At the r²SCAN level, a cubic Laves phase ZrIr2(3 1 1) slab (terminated by a half layer of Ir, with Zr beneath) shows an outer atoms move out from slab middle (Ir) of -0.54 Å.
At the r²SCAN level, the (010) surface of Pt6B [C2/c] (ending in half a plane of Pt over 2 Pt) shows an outer atoms move out from slab middle (Pt) of -0.44 Å.
According to r²SCAN, a Sr4MgZn(0 0 1) slab [P4/mmm, tetragonal] (Sr-terminated, with Mg beneath) has a work function of 2.7 eV.
According to r²SCAN, a random alloy of ZrGe0.9Si0.1O4 [I41/a] has a mixing energy of 1.6 meV/atom, an interaction parameter of 0.108 eV per shared site, a density of 5.93 g/cm³ and a volume above Vegard's law of 0.0 %.
At the r²SCAN level, a Sc3RhC4(0 0 1) slab [Immm, orthorhombic] (Sc-terminated, with 2 C beneath) shows a surface energy of 2.0 J/m².
According to DD-RSH-CAM, antisite chlorine on the oxygen sublattice in Ca2VO4Cl [Pbcm, orthorhombic] (8e (0.46, 0.23, 0.62)) has a transition level above valence band (+1/0) of 3.07 eV, a transition level below conduction band (+1/0) of 3.73 eV, a transition level above valence band (0/-1) of 6.01 eV and a transition level below conduction band (0/-1) of 0.79 eV.
According to HSE, a random alloy of Ga1.5Y0.5Se3 [Cc] (remark: The cell didn't keep the structure that is given, since its atoms moved up to 1.9 Å from their sites, so its values are those of a distorted form) has a theoretical band gap with spin-orbit coupling of 2.10 eV.
At the r2SCAN+rVV10 with HSE06 band edges level, tin on the indium site in MgInAlTe4 [I-4, tetragonal] (under the most favorable growth conditions for the defect) shows a formation energy with Fermi level at valence band top (charge +1) of -0.47 eV, a formation energy with Fermi level at valence band top (charge 0) of 0.76 eV and a formation energy with Fermi level at valence band top (charge -1) of 2.26 eV.
At the r2SCAN+rVV10 with HSE06 band edges level, Br on Te's site in BiGaTe [Cm] (site 2a at 0.25 0 0.68, in the growth that favours it most) (remark: further charges may be stable) shows a formation energy with Fermi level at valence band top (charge +1) of -0.06 eV and a formation energy with Fermi level at valence band top (charge 0) of 1.25 eV.
According to HSE, antisite sulfur on the aluminum sublattice in Al2CS [I-42d, tetragonal] has a transition level above valence band (+2/+1) of 0.22 eV, a transition level below conduction band (+2/+1) of 2.30 eV, a transition level above valence band (+1/0) of 1.00 eV, a transition level below conduction band (+1/0) of 1.52 eV, a transition level above valence band (0/-1) of 1.77 eV and a transition level below conduction band (0/-1) of 0.75 eV.
According to r2SCAN with HSE06 band edges, antisite bismuth on the calcium sublattice in CaBi6V4O20 [P-1, triclinic] (under the most favorable growth conditions for the defect) (remark: further charges may be stable) has a formation energy with Fermi level at valence band top (charge +1) of -2.81 eV and a formation energy with Fermi level at valence band top (charge 0) of 0.21 eV.
According to r2SCAN+rVV10, CaAg2RhCl8 [P2/m, monoclinic] has a nearest neighbours (Rh–Cl) of 2.36 Å, a nearest neighbours (Ag–Cl) of 2.55 Å and a nearest neighbours (Ca–Cl) of 2.65 Å.